Ba2AuCu (space group Pmc21) was studied in r2SCAN+SOC, where its DOS near EF (about ±0.4 eV) equals 0.659 states/eV per atom. A neutral N vacancy (5-fold site) in Zr5N5O2 (space group C2/m) (36-atom cell) was studied in MGGAC (remark: doubtful: the average over energy may be far from the value at the Fermi level itself, and can even change the other way), where its DOS near EF (about ±0.4 eV) equals 0.123 states/eV per atom. In substituting for Au in YNiAu (space group P21/c) (1 in 8) was studied in GGA-PBEsol, where its DOS near EF (about ±0.4 eV) equals 0.672 states/eV per atom. Within HSE, the neutral Co vacancy (site 5 of 6) in Co3Cu2 (space group Cm, No. 8) (supercell size: 30 atoms) (remark: doubtful: the run may have ended in a false, metastable or unconverged electronic or spin state) is found to have a DOS near EF (about ±0.4 eV) of 0.274 states/eV per atom, a spin polarization near EF of -24.21 %, a total spin magnetic moment of the cell of 33.28 μ_B and a largest local magnetic moment (spin contribution) of 2.169 μ_B. Within HSEsol, Nb-site vanadium (site 1 of 2) in Nb4B2SnAs (space group P-6m2, No. 187) (sublattice concentration 1/16) is found to have a DOS near EF (about ±0.4 eV) of 0.277 states/eV per atom. Within rev-vdW-DF2, Al-site Be in CsCl-type ruthenium monoaluminide (3.7% Be doping) is found to have a DOS near EF (about ±0.4 eV) of 0.784 states/eV per atom. MgY2Rh (space group P4/mmm, No. 123) was studied in r2SCAN+SOC, where its DOS near EF (about ±0.4 eV) equals 0.699 states/eV per atom. Ti substituting for As in Cu3AsS4 (space group Pmn21) (1 in 4) was studied in GGA-PBEsol, where its DOS near EF (about ±0.4 eV) equals 0.352 states/eV per atom. Within GGA-PBEsol, the neutral In vacancy (site 6 of 6) in In3N2P (space group P3m1, No. 156) (supercell size: 36 atoms) is found to have a DOS near EF (about ±0.4 eV) of 0.323 states/eV per atom. Si-site Sn (9-fold site) in BaRh6Si4 (space group P-6m2, No. 187) (12.5% Sn doping) was studied in r2SCAN+D3(BJ)-ATM+SOC, where its DOS near EF (about ±0.4 eV) equals 0.343 states/eV per atom. A neutral Sn-on-Nb antisite defect in Heusler NbNi2Sn (supercell size: 32 atoms) was studied in HSE (remark: doubtful), where its DOS near EF (about ±0.4 eV) equals 0.359 states/eV per atom. Within OFR2, C-site B (site 2 of 8) in WSi7C8 (space group Pm, No. 6) (sublattice concentration 1/16) is found to have a DOS near EF (about ±0.4 eV) of 0.176 states/eV per atom. Ti2Mo2SeTe7 (space group P3m1, No. 156) was studied in r2SCAN+SOC, where its DOS near EF (about ±0.4 eV) equals 0.320 states/eV per atom. Cu-site Au (site 3 of 4) in NiCu3 (space group R-3m, No. 166) (16.7% Au doping) was studied in vdW-DF-cx, where its DOS near EF (about ±0.4 eV) equals 0.708 states/eV per atom. Ti4V2C3N3 (space group P3m1) was studied in r²SCAN, where its DOS near EF (about ±0.4 eV) equals 0.429 states/eV per atom. Nb3Te4 (space group P63/m) was studied in GGA-PBEsol, where its DOS near EF (about ±0.4 eV) equals 0.433 states/eV per atom. Within HSE, Ti5Pd (space group Cmmm, No. 65) is found to have a DOS near EF (about ±0.4 eV) of 0.858 states/eV per atom. The neutral W vacancy (next to 8 Mo) in W3Mo4 (space group I4/mmm, No. 139) (supercell size: 35 atoms) was studied in SCAN+rVV10, where its DOS near EF (about ±0.4 eV) equals 0.530 states/eV per atom. WMo5Ir4Pt2 (space group Pmm2) was studied in r2SCAN+D3(BJ), where its DOS near EF (about ±0.4 eV) equals 0.605 states/eV per atom. Within DFT-LDA, Ta2Mo2Se7Te (space group Pm, No. 6) is found to have a DOS near EF (about ±0.4 eV) of 0.581 states/eV per atom. Pd8Te7Cl (space group Pmm2, No. 25) (middle impurity pair) was studied in r²SCAN, where its DOS near EF (about ±0.4 eV) equals 0.532 states/eV per atom. TiRuIrSn (space group I-4m2, No. 119) was studied in r2SCAN+SOC, where its DOS near EF (about ±0.4 eV) equals 0.340 states/eV per atom. Within r²SCAN, Cu-site Ni (next to 1 Co, 1 Cu and 6 Sn) in CoAu2Cu3Sn6 (space group P3m1, No. 156) (sublattice concentration 1/9) is found to have a DOS near EF (about ±0.4 eV) of 0.415 states/eV per atom. Within r²SCAN, ZrMoO4 (space group Cmmm, No. 65) is found to have a DOS near EF (about ±0.4 eV) of 0.273 states/eV per atom, a spin polarization near EF of 99.95 % and a largest local magnetic moment (spin contribution) of 1.325 μ_B. A neutral In-on-Te antisite defect (3-fold site) in Zr4InTe8 (space group R-3m, No. 166) (supercell size: 26 atoms) was studied in GGA-PBEsol, where its DOS near EF (about ±0.4 eV) equals 0.491 states/eV per atom. Within r2SCAN+SOC, Ni-site Co in WRu2Ni (space group P4/mmm, No. 123) (sublattice concentration 1/8) is found to have a DOS near EF (about ±0.4 eV) of 0.618 states/eV per atom. Within GGA-PBEsol, Si-site Pb in Mn5Si3-type Zr5Si3 (space group P63/mcm, No. 193) (8.33% Pb doping) is found to have a DOS near EF (about ±0.4 eV) of 0.541 states/eV per atom. Within HISS, Sr2Pt3AgSn4 (space group P-4m2, No. 115) is found to have a DOS near EF (about ±0.4 eV) of 0.350 states/eV per atom. Within optB88-vdW, TiNi2Al3 (space group P4/mmm, No. 123) is found to have a DOS near EF (about ±0.4 eV) of 0.553 states/eV per atom. BaRuP (space group P4/nmm, No. 129) was studied in GGA-PBEsol, where its DOS near EF (about ±0.4 eV) equals 0.636 states/eV per atom, its G_Hill equals 21.56 GPa, its Hill Young's modulus EH equals 54.19 GPa, its second-order elastic constant C11 equals 130.9 GPa, its second-order elastic constant C12 equals 36.42 GPa and its second-order elastic constant C13 equals 12.52 GPa. Within r²SCAN, Hf9Zr3N5F (space group P1) (far pair) is found to have a DOS near EF (about ±0.4 eV) of 0.522 states/eV per atom. Within HSE, the neutral Si vacancy (site 2 of 2) in Ti2Si (space group P31m, No. 157) (supercell size: 27 atoms) is found to have a DOS near EF (about ±0.4 eV) of 0.491 states/eV per atom.